First-principles data

PBEsol on rescaled r²SCAN geometries gives a freestanding [110]-oriented nanowire, 1.28 nm in diameter, of tetragonal Al$_{3}$Hf intermetallic [I4/mmm, tetragonal] (D022 structure, 42 atoms per repeat, as Al31Hf11, 300 K, current along the wire) (remark: not checked against measurements) a ballistic conductance G with a rigid -0.2 eV shift of the Fermi level of 5.64 G₀, a ballistic conductance G with a rigid -0.1 eV shift of the Fermi level of 5.59 G₀, a ballistic conductance G with a rigid +0.1 eV shift of the Fermi level of 6.44 G₀ and a ballistic conductance G with a rigid +0.2 eV shift of the Fermi level of 7.35 G₀.

RPBE on rescaled r²SCAN geometries gives a freestanding [100]-oriented nanowire, 1.57 nm in diameter, of orthorhombic TiSi$_{2}$ (titanium disilicide) [Fddd, orthorhombic] (with a the shortest axis and c the longest, 66 atoms per repeat, as Ti22Si44, 300 K, current along the wire) (remark: not checked against measurements; partly reconstructed from the ideal cut) a ballistic Landauer conductance of 10.6 G₀, an area-specific ballistic conductance G$_{bal}$/A of 0.417 ×10¹⁵ S/m², a ballistic conductance per unit area relative to bulk of 0.631 and a σ/σ$_{bulk}$ (same constant τ) of 0.298.